{"formula": "GaAs", "case": "Co_Ga defect, charge -1, spin 3/2, about Td symmetry, nucleus: Ga with 4 As at 2.45 to 2.46 Å, 6.92 Å from the atom with the most spin, mean of 12 alike", "xc": "DD-PBE0 on HSE06 geometries", "remark": "the isotropic part lacks core polarization", "gallium-69 contact hyperfine constant [MHz]": 1.46, "⁶⁹Ga anisotropic hyperfine parameter b (A∥ = a + 2b) [MHz]": 0.09}
{"formula": "GaN", "case": "Fe_Ga-Be_Ga associate, charge -1, spin 5/2, about C1 symmetry, nucleus: Ga with 4 N at 1.93 to 1.96 Å, 3.22 Å from the atom with the most spin", "xc": "HSE06", "remark": "the isotropic part lacks core polarization", "gallium-69 contact hyperfine constant [MHz]": 7.01, "⁶⁹Ga anisotropic hyperfine parameter b (A∥ = a + 2b) [MHz]": 0.92}
{"formula": "beta-Ga2O3", "sg": "C2/m, monoclinic", "case": "Zn_Ga-Mg_Ga associate, charge -1, spin 1/2, on the Ga site with 4 O at a mean 1.84 Å and the Ga site with 6 O at a mean 2.00 Å, about C1 symmetry, nucleus: Ga with 4 O at 1.83 to 1.86 Å, 3.3 Å from the atom with the most spin", "xc": "DD-PBE0 on HSE06 geometries", "remark": "the isotropic part lacks core polarization", "gallium-69 contact hyperfine constant [MHz]": -14.7, "⁶⁹Ga anisotropic hyperfine parameter b (A∥ = a + 2b) [MHz]": 0.49}